Within DFT (r2SCAN), neutral antisite Ta on the Nb sublattice in VTaNbC<sub>3</sub> (#156) (vs. pure elements, 24 atoms/cell) is found to have an E<sub>f</sub> of -0.1 eV. Neutral antisite Nb on the Ti sublattice in TiTaNbC<sub>3</sub> (#156) (vs. pure elements, 24 atoms/cell) was studied in MS2 (remark: doubtful: it includes the strain energy of another functional's geometry), where its E<sub>f</sub> equals 0.9 eV. Within PET-OMat-S (machine-learned potential), a neutral missing O atom in anatase-type zirconium dioxide (#141) (zirconium-rich, 30 atoms/cell) is found to have an E<sub>f</sub> of 1.1 eV. A neutral missing W atom (site 1 of 2) in NbW<sub>2</sub>MoSi<sub>8</sub> (#10) (vs. pure elements, 24 atoms/cell) was studied in DFT-PBEsol (remark: doubtful: it includes the strain energy of another functional's geometry), where its E<sub>f</sub> equals 3.7 eV. A neutral Y-on-Au antisite in half-Heusler YAuSn (F-43m) (24-atom cell, from the pure elements) was studied in DFT (r2SCAN), where its E<sub>f</sub> equals 4.5 eV. A neutral O interstitial in TaNbO5 (Pmc21) (28-atom cell, from the pure elements) was studied in DFT-PBE (remark: doubtful: it includes the strain energy of another functional's geometry), where its E<sub>f</sub> equals 1.4 eV. A neutral As-on-Pd antisite (next to 2 As and 2 P) in Sr2Pd4As2SbP (P4mm) (30-atom cell, from the pure elements) was studied in DFT-PBE, where its E<sub>f</sub> equals 1.7 eV. A neutral missing O atom in spinel magnesium orthosilicate (vs. pure elements, 56 atoms/cell) was studied in DFT-PBE, where its E<sub>f</sub> equals 6.2 eV. Within r2SCAN+D3(BJ)-ATM, a neutral S vacancy in GaAlS3 (R3c) (40-atom cell, from the pure elements) (remark: doubtful: it includes the strain energy of another functional's geometry) is found to have an E<sub>f</sub> of 3.0 eV. A neutral missing N atom (next to 3 Ga and 1 In) in Ga<sub>6</sub>InAlN<sub>8</sub> (#111) (vs. pure elements, 32 atoms/cell) was studied in PET-OMat-S (machine-learned potential), where its E<sub>f</sub> equals 2.0 eV. Within revPBE, a neutral missing Ga atom (site 2 of 6) in a sheet of Ga<sub>2</sub>TeSe (vs. pure elements, 36 atoms/cell) (remark: doubtful: it includes the strain energy of another functional's geometry) is found to have an E<sub>f</sub> of 1.6 eV. The neutral Cu interstitial in In<sub>5</sub>AlN<sub>6</sub> (#146) (vs. pure elements, 24 atoms/cell) was studied in DFT-PBE (remark: doubtful: it includes the strain energy of another functional's geometry), where its E<sub>f</sub> equals 3.7 eV. Within DFT-PBEsol, a neutral missing Al atom in α-lithium aluminum oxide (#166) (vs. pure elements, 28 atoms/cell) is found to have an E<sub>f</sub> of 11.8 eV. Within PBE+D3(BJ), the neutral Li interstitial in SnSi<sub>4</sub>C<sub>5</sub> (#156) (vs. pure elements, 30 atoms/cell) (remark: doubtful: it includes the strain energy of another functional's geometry) is found to have an E<sub>f</sub> of 1.7 eV. Neutral interstitial O in spinel magnesium gallate (#227) (vs. pure elements, 28 atoms/cell) was studied in r2SCAN+D3(BJ) (remark: doubtful: it includes the strain energy of another functional's geometry), where its E<sub>f</sub> equals 2.1 eV. Within DFT-PBE, a neutral missing Fe atom (next to 12 Fe) in MnFe<sub>3</sub> (#187) (manganese-rich, 36 atoms/cell) is found to have an E<sub>f</sub> of 2.3 eV.